formula & symmetry & case & theory & remark & result \\
\hline
elementary step NHN* + * → N$_2$* + H* on Ir(111) & - & - & optB88-vdW//rev-vdW-DF2 & not checked against measurements & surface reaction energy ΔE, each adsorbate in its own cell -1.01 eV \\
amorphous SiO$_2$ with a methylated surface, used as a model of SiOCH, having 2.8 Si-CH$_3$ and 1.4 OH per square nanometer & - & H2 adsorbed on a full inhibitor layer of (diethylamino)trimethylsilane (bound by SiMe3(NEt2) + H* → SiC3H9* + C4H11N; 0.7 per nm²), lateral cell area 1.45 nm², under 10 Pa of gas & transition-state theory on r2SCAN+rVV10 & this method missed its lab check on layers' densities and losses; one patch of a glass that a learned potential made; the slab may have a lower form & log10 θ$_{mol}$,eq (fractional, non-reactive) at 250 °C -7.8 \\
CO adsorbed on amorphous Al2O3 with 7.2 OH per nm² & - & coverage 0.90 per nm², intact & HSE06-D3//r2SCAN+rVV10 & not checked against measurements; one small patch, and a learned potential made the glass; the surface is metastable, as it has a lower form & adsorption energy E$_{ads}$ (negative = exothermic) -0.37 eV \\
Al(CH$_3$)F* dissociation into AlF* and CH$_3$* on Mo(321) & - & - & rev-vdW-DF2 & - & d(Al–C) at the transition state for the bond being cleaved 2.36 Å; imaginary frequency of the transition state (magnitude, rigid slab) 78 cm-1; net charge on the adsorbate at the saddle point (Bader partitioning) 0.00 e; ZPE correction to the forward barrier -0.02 eV \\
amorphous Si$_3$N$_4$ with NH$_2$ and NH surface densities of 4.3 and 4.3 nm⁻² & - & etch step (*N)2SiF2 + HF(g) + H2O(g) → (*N)SiF3 + *NH + H2O(g) (HF breaking the Si-N back bond, with H2O as the proton's relay; once the site has reacted with 1 HF), central Si with r(Si–F) = 1.59, 1.61 Å and r(Si–N) = 1.73, 1.75 Å before reaction, scissile bond 1.73 Å, A$_{cell}$ = 1.16 nm² & HSE06-D3(BJ)//r2SCAN+rVV10 with a ωB97M-V cluster correction & not checked against measurements; a better way to the gas may need less; its edge-sharing tetrahedra may be unusually reactive; one patch of a glass that a learned potential made; one site of one small amorphous model; the surface is metastable, as it has a lower form & desorption energy E$_{des}$ of the volatile product 0.53 eV \\
the gas-phase ligand exchange Zn(C2H5)2 + Si2H6 → ZnH(C2H5) + CH3CH2SiH2SiH3 & - & - & transition-state theory with Eckart tunneling on PBE0-D3(BJ)//ωB97X-D3(BJ) & not checked against measurements & log10 k$_{HPL}$ at 100 °C (k in cm³/molecule/s) -31.1; log10 k$_{HPL}$ at 200 °C (k in cm³/molecule/s) -27.7; log10 k$_{HPL}$ at 300 °C (k in cm³/molecule/s) -25.5; log10 k$_{HPL}$ at 400 °C (k in cm³/molecule/s) -23.9 \\
a-In–Ga–Zn–O with cation ratio In:Ga:Zn = 1:4:1 & - & O atom (bonded to 2 Ga and 2 Zn; 2.66 Å from the defect) at an O vacancy holding one H (charge -1; as H on metal; the missing O was bonded to 3 Ga; nearest metals Ga at 1.8 Å, Ga at 2.0 Å, Ga at 2.3 Å, In at 2.8 Å and Ga at 2.9 Å) & LAK on r2SCAN geometries & such values missed their lab check; a learned potential made the glass; metals trap two of the electrons, and in HSE06 such forms are almost never as stable as charge +1; includes a lasting rearrangement of the glass & ¹⁷O quadrupolar coupling constant C_Q -3.22 MHz \\
gas-phase ligand exchange between MoOCl$_4$ and BH$_3$ to form MoH(O)Cl$_3$ and BH$_2$Cl & - & - & PBE0-D3(BJ) on a saddle from the learned potential OrbMol-v2 & not checked against measurements; DFT didn't confirm this saddle & E$_{el}$(TS) − E$_{el}$(separated reactants) for singlet step 2 of 2 -68.7 kJ mol⁻¹ \\
D024 TiPt$_3$ & - & DFT-r2SCAN optimised crystal structure & DFT-PBEsol & - & ballistic conductance per unit area across the (0001) plane 0.126 ×10¹⁵ S/m²; ballistic conductance per unit area across the (10$\bar{1}$0) plane 0.0982 ×10¹⁵ S/m²; ballistic conductance per unit area across the (11$\bar{2}$0) plane 0.0984 ×10¹⁵ S/m²; ballistic conductance per unit area across the (10$\bar{1}$1) plane 0.111 ×10¹⁵ S/m² \\
hexagonal GaN & - & substitutional tin on the gallium site (SnGa), +1 charge state, 1 × 10²⁰ defects per cm³, excluding phonon scattering by free carriers & PBEsol (partly with r2SCAN force constants) + T-matrix and Boltzmann transport & the same calculation in r2SCAN missed its lab check on dopants that give free carriers; the defect's scattering is probably a little low & average inverse phonon lifetime due to defects at 1 THz 0.034 ns⁻¹; average inverse phonon lifetime due to defects at 1.5 THz 0.21 ns⁻¹; average inverse phonon lifetime due to defects at 2 THz 0.85 ns⁻¹; average inverse phonon lifetime due to defects at 3 THz 11 ns⁻¹; average inverse phonon lifetime due to defects at 4 THz 64 ns⁻¹; average inverse phonon lifetime due to defects at 6 THz 21 ns⁻¹ \\
gas-phase ion-pair formation e⁻ + THF → C4H7O⁺ (SMILES [CH]1CCCO1) + H⁻ + e⁻ & - & parent molecule: tetrahydrofuran & PBE0-D3(BJ)//ωB97X-D3(BJ) & not checked against measurements & thermodynamic threshold energy at 0 K 9.45 eV \\
amorphous InGaZnO4 & - & O atom (bonded to 2 In and 1 Ga; 2.86 Å from the defect) at an O vacancy (charge +2; the missing O was bonded to 3 In; nearest metals In at 2.1 Å, In at 2.2 Å, In at 2.2 Å, Zn at 3.0 Å and In at 3.2 Å) & DFT (r2SCAN) & such values missed their lab check; a learned potential made the glass & ¹⁷O quadrupolar coupling constant C_Q 5.15 MHz; electric-field-gradient (EFG) asymmetry η 0.05 \\
Si-doped tetragonal Hf$_{0.5}$Zr$_{0.5}$O$_2$ (P42/nmc) with 6.25% of the cation sites substituted & - & film constrained in plane to the (001) net of the polar phase, biaxially strained by +1%, own lowest-energy orientation, alloy modeled by one Hf$_{15}$Zr$_{15}$Si$_2$O$_{64}$ SQS & HSE06 on r2SCAN+rVV10 geometries & not checked against measurements; the tetragonal cell is distorted, and is tetragonal only on average & calculated band-gap energy (counting any defect levels) 5.8 eV \\
hexagonal Ti & P6$_3$/mmc & H atoms dispersed at random in the lattice interstices, defect-to-lattice-site ratio 6.2:100 & DFT-PBEsol & - & density of states at the Fermi level 1.1 states/(eV atom) \\
hydrogen interstitial (H_i) in a-In-Ga-Zn-O with In:Ga:Zn = 5:1:6 & - & model 4 (162 atoms/cell) & HSE06 (relaxed in HSE06) & a learned potential made the glass; the activation energy is too high, to judge by measurements & percolation threshold energy for long-range hopping above the most stable site, charge state +1 1.06 eV \\
hexagonal SrNi$_3$Ge$_2$ & P6$_3$/mmc & - & hybrid DFT (HSE06) & not checked against measurements; this method has a lower state, which isn't used & total Fermi surface area, summed over both spins 23.3 Å⁻²; average carrier speed at the Fermi level 8.13 ×10⁵ m/s; density of states at the Fermi level 0.332 states/(eV atom) \\